{"compound": "ordered Hf₀.₅Ti₀.₅O₂(010)", "space_group": "Pc, No. 7", "system": "film 15.8 angstroms in thickness", "method": "PBEsol", "average nearest-neighbour interatomic distance [Å]": 1.901, "vertical distance between the film's topmost and bottommost nuclei [Å]": 14.72, "smallest interatomic separation [Å]": 1.824}
{"compound": "niningerite (MgS)", "system": "(110) surface plane, film 3.7 angstroms in thickness", "method": "PBEsol", "average nearest-neighbour interatomic distance [Å]": 2.383, "vertical distance between the film's topmost and bottommost nuclei [Å]": 2.121, "smallest interatomic separation [Å]": 2.383}
{"compound": "Mo", "space_group": "Im-3m", "system": "(110) surface, 20.1 Å film", "method": "PBE", "average nearest-neighbour interatomic distance [Å]": 2.699, "vertical distance between the film's topmost and bottommost nuclei [Å]": 17.71, "smallest interatomic separation [Å]": 2.652}
{"compound": "rutile GeO₂(100)", "space_group": "P4₂/mnm, No. 136", "system": "film 11.2 angstroms in thickness", "method": "PBE", "average nearest-neighbour interatomic distance [Å]": 1.882, "vertical distance between the film's topmost and bottommost nuclei [Å]": 10.96, "smallest interatomic separation [Å]": 1.845}
{"compound": "W₂MoS₃Se₃", "space_group": "Cm, No. 8", "system": "two-dimensional (2D) nanosheet, 2 ML", "method": "r2SCAN+D3(BJ)", "average nearest-neighbour interatomic distance [Å]": 2.441, "vertical distance between the top and bottom atoms [Å]": 9.840, "average layer-to-layer distance [Å]": 6.433}
{"compound": "PtAuSn2", "space_group": "P-3m1", "system": "(11-20) surface, 6.4 Å film", "method": "PBE", "average nearest-neighbour interatomic distance [Å]": 2.725, "vertical distance between the film's topmost and bottommost nuclei [Å]": 4.317, "smallest interatomic separation [Å]": 2.671}
{"compound": "B82-Zr₂Al(11-20)", "space_group": "P6₃/mmc, No. 194", "system": "film 7.3 angstroms in thickness", "method": "PBEsol", "average nearest-neighbour interatomic distance [Å]": 2.832, "vertical distance between the film's topmost and bottommost nuclei [Å]": 4.950, "smallest interatomic separation [Å]": 2.782}
{"compound": "B1 AlN(110)", "system": "film 4.3 angstroms in thickness", "method": "PBE", "average nearest-neighbour interatomic distance [Å]": 2.001, "vertical distance between the film's topmost and bottommost nuclei [Å]": 2.814, "smallest interatomic separation [Å]": 1.987}
{"compound": "PtAl", "system": "(110)-cut slab, approx. thickness 13 Å, Mn instead of the outermost Al", "method": "PBEsol", "average nearest-neighbour interatomic distance [Å]": 2.583, "vertical distance between the top and bottom atoms [Å]": 11.09, "substituent–host nearest-neighbor distance in the film [Å]": 2.664}
{"compound": "Cu₃Ga(0001)", "space_group": "P6₃/mmc, No. 194", "system": "film 4.3 angstroms in thickness", "method": "PBE", "average nearest-neighbour interatomic distance [Å]": 2.615, "vertical distance between the film's topmost and bottommost nuclei [Å]": 2.423, "smallest interatomic separation [Å]": 2.611}
{"compound": "Al3P2As", "space_group": "Pmn21", "system": "(100) surface, 5.9 Å film", "method": "PBE", "average nearest-neighbour interatomic distance [Å]": 2.373, "vertical distance between the film's topmost and bottommost nuclei [Å]": 4.530, "smallest interatomic separation [Å]": 2.335}
{"compound": "rutile-type SiO₂(100)", "system": "film 18.9 angstroms in thickness", "method": "PBEsol", "average nearest-neighbour interatomic distance [Å]": 1.760, "vertical distance between the film's topmost and bottommost nuclei [Å]": 18.66, "smallest interatomic separation [Å]": 1.701}
{"compound": "rhombohedral Bi(11-20)", "system": "film 4.6 angstroms in thickness", "method": "PBE", "average nearest-neighbour interatomic distance [Å]": 3.078, "vertical distance between the film's topmost and bottommost nuclei [Å]": 1.933, "smallest interatomic separation [Å]": 3.078}
{"compound": "WCrSi4", "space_group": "C2/m", "system": "(100) surface, 11.5 Å film", "method": "PBEsol", "remark": "doubtful", "average nearest-neighbour interatomic distance [Å]": 2.490, "vertical distance between the film's topmost and bottommost nuclei [Å]": 10.04, "smallest interatomic separation [Å]": 2.451}
{"compound": "CdBiS₂Br(100)", "space_group": "C2/m, No. 12", "system": "film 13.2 angstroms in thickness", "method": "PBE", "average nearest-neighbour interatomic distance [Å]": 2.609, "vertical distance between the film's topmost and bottommost nuclei [Å]": 11.52, "smallest interatomic separation [Å]": 2.471}
{"compound": "HfWO₄(010)", "space_group": "Cmmm, No. 65", "system": "film 14.0 angstroms in thickness", "method": "PBE", "average nearest-neighbour interatomic distance [Å]": 2.011, "vertical distance between the film's topmost and bottommost nuclei [Å]": 13.15, "smallest interatomic separation [Å]": 1.902}
{"compound": "SrCo2As2", "space_group": "I4/mmm", "system": "(101) surface, 3.7 Å film", "method": "PBEsol", "average nearest-neighbour interatomic distance [Å]": 2.407, "vertical distance between the film's topmost and bottommost nuclei [Å]": 2.819, "smallest interatomic separation [Å]": 2.243}
{"compound": "YNbO4", "space_group": "P21", "system": "(100) surface, 15.6 Å film", "method": "PBE", "average nearest-neighbour interatomic distance [Å]": 2.003, "vertical distance between the film's topmost and bottommost nuclei [Å]": 14.92, "smallest interatomic separation [Å]": 1.825}
{"compound": "Nb₃Au₂(001)", "space_group": "I4/mmm, No. 139", "system": "film 7.6 angstroms in thickness", "method": "PBEsol", "average nearest-neighbour interatomic distance [Å]": 2.816, "vertical distance between the film's topmost and bottommost nuclei [Å]": 6.010, "smallest interatomic separation [Å]": 2.811}
{"compound": "B2 GaCo(110)", "space_group": "Pm-3m, No. 221", "system": "film 16.3 angstroms in thickness", "method": "PBE", "average nearest-neighbour interatomic distance [Å]": 2.461, "vertical distance between the film's topmost and bottommost nuclei [Å]": 14.68, "smallest interatomic separation [Å]": 2.404}
{"compound": "RbGaF₄", "system": "(100)-cut slab, around 7 Å in thickness, indices relative to the ordered structure's axes, outermost F exchanged for Cl", "method": "LDA", "remark": "doubtful", "average nearest-neighbour interatomic distance [Å]": 2.038, "vertical distance between the top and bottom atoms [Å]": 7.579, "substituent–host nearest-neighbor distance in the film [Å]": 2.265}
{"compound": "LiMg₂(0001)", "space_group": "P6₃/mmc, No. 194", "system": "film 7.6 angstroms in thickness", "method": "PBE", "average nearest-neighbour interatomic distance [Å]": 3.103, "vertical distance between the film's topmost and bottommost nuclei [Å]": 5.029, "smallest interatomic separation [Å]": 3.103}
{"compound": "ZrS", "space_group": "P63/mmc", "system": "(10-10) surface, 5.8 Å film", "method": "r2SCAN", "average nearest-neighbour interatomic distance [Å]": 2.602, "vertical distance between the film's topmost and bottommost nuclei [Å]": 4.947, "smallest interatomic separation [Å]": 2.595}
{"compound": "Ge₄H", "system": "two-dimensional (2D) nanosheet, F-terminated in place of the outermost H", "method": "PBE", "average nearest-neighbour interatomic distance [Å]": 2.195, "vertical distance between the top and bottom atoms [Å]": 14.16, "substituent–host nearest-neighbor distance in the film [Å]": 1.763}
{"compound": "CuPt-ordered InGaSb2", "space_group": "R3m", "system": "(11-20) surface, 6.8 Å film", "method": "PBE", "average nearest-neighbour interatomic distance [Å]": 2.733, "vertical distance between the film's topmost and bottommost nuclei [Å]": 5.239, "smallest interatomic separation [Å]": 2.671}
{"compound": "Ti3AlN4", "space_group": "P3m1", "system": "(11-20) surface, 6.4 Å film", "method": "PBEsol", "average nearest-neighbour interatomic distance [Å]": 1.876, "vertical distance between the film's topmost and bottommost nuclei [Å]": 4.960, "smallest interatomic separation [Å]": 1.806}
{"compound": "HfOS(001)", "space_group": "P2₁3, No. 198", "system": "film 8.4 angstroms in thickness", "method": "PBEsol", "average nearest-neighbour interatomic distance [Å]": 2.143, "vertical distance between the film's topmost and bottommost nuclei [Å]": 6.975, "smallest interatomic separation [Å]": 1.900}
{"compound": "Al₅GaN₆(10-10)", "space_group": "P31m, No. 157", "system": "film 14.1 angstroms in thickness", "method": "r2SCAN", "average nearest-neighbour interatomic distance [Å]": 1.859, "vertical distance between the film's topmost and bottommost nuclei [Å]": 12.57, "smallest interatomic separation [Å]": 1.779}
{"compound": "AgGaSSe(010)", "space_group": "Cc, No. 9", "system": "film 8.2 angstroms in thickness", "method": "PBEsol", "average nearest-neighbour interatomic distance [Å]": 2.372, "vertical distance between the film's topmost and bottommost nuclei [Å]": 7.277, "smallest interatomic separation [Å]": 2.296}
{"compound": "WPb₂(0001)", "space_group": "P6₂22, No. 180", "system": "film 5.1 angstroms in thickness", "method": "PBE", "average nearest-neighbour interatomic distance [Å]": 2.760, "vertical distance between the film's topmost and bottommost nuclei [Å]": 3.421, "smallest interatomic separation [Å]": 2.760}
{"compound": "CoNiIn₂(110)", "space_group": "P4/mmm, No. 123", "system": "film 8.6 angstroms in thickness", "method": "LDA", "average nearest-neighbour interatomic distance [Å]": 2.589, "vertical distance between the film's topmost and bottommost nuclei [Å]": 6.811, "smallest interatomic separation [Å]": 2.527}
{"compound": "LiBiO3", "space_group": "R-3c", "system": "(11-20) surface, 8.1 Å film", "method": "PBEsol", "average nearest-neighbour interatomic distance [Å]": 1.968, "vertical distance between the film's topmost and bottommost nuclei [Å]": 7.305, "smallest interatomic separation [Å]": 1.864}